We ran PBE0 on Ba₂CN₂BrI (space group Cm) (at 6 GPa) and found that its computed bandgap is 5.64 eV.
We ran HSE on LaMg₆Al₂ (space group P4/mmm) (remark: doubtful: it includes the strain energy of another functional's geometry) and found that its ΔH_f is -0.17 eV atom⁻¹.
We ran HISS on Sr₃TaVO₈ (space group R3m) (remark: without LO-TO splitting) and found that its highest-frequency Γ mode without LO–TO splitting is 966 cm^-1.
In the lab, unstrained Cu (Fm-3m) shows a plasma energy of 8.4 eV (300 K, infrared Drude fit). We ran GGA-PBEsol on Cu (copper) (under uniaxial strain of +2% in the [110] direction) and found that its density of electronic states g(E) within roughly 0.2 eV on either side of the Fermi level is 0.300 states/eV per atom, its avg. Fermi velocity v_F is 10.83 10⁵ m/s, its orientationally averaged unscreened plasma frequency is 9.034 eV, its orientation-averaged ρλ product is 6.552 10⁻¹⁶ Ω m², its E(ε) − E(0) is 1.939 meV per atom and its tension-positive uniaxial stress is 2.724 GPa.
When Cu2GaAl2 (space group P-3m1) is calculated with r²SCAN+D3(BJ), the ΔH_f is -0.13 eV atom⁻¹.
When ZnCdGeSiAs₄ (space group I4̄) is calculated with MACE-MPA-0 (machine-learned potential), the volume per atom is 24.4 Å3/atom.
We ran GGA-PBEsol on SrHfNb₂O₈ (space group P3̄m1) and found that its wavenumber of the lowest-lying optical phonon at the Brillouin zone centre (negative if imaginary) is -63.97 cm^-1, its one-third of the trace of the high-frequency dielectric tensor is 3.683, its long-wavelength refractive index n_∞ averaged over polarisation directions is 1.919 and its refractive index difference n_e − n_o is -0.049.
We ran AM05 on BaSrGe (space group F4̄3m) (in the BaSrSi lattice) (remark: doubtful: the gap is so narrow that the bands may be crossed or inverted) and found that its computed E_g^dir is 0.088 eV.